r2SCAN gives SrZn2O3 in Immm a clamped-ion permittivity ε_∞ computed with the r2SCAN functional of 4.14.
r2SCAN gives Y20Si11Bi in Amm2 a G of 55 GPa and a modulus of elasticity in tension of 133 GPa.
r2SCAN+rVV10 gives GeSe3 in P2_1/m an E_f of -0.05 eV atom⁻¹.
r2SCAN+rVV10 predicts that TiGe in Cmcm has a crystal density of 6.32 g/cc, an E_compound − E_competing phases of 33 meV/atom, a cohesive energy of 5.14 eV atom⁻¹ and a Fermi-level density of states of 0.43 per eV per atom. When TiGe (orthorhombic, Pmm2) is measured, the density is 5.86 g/cm³.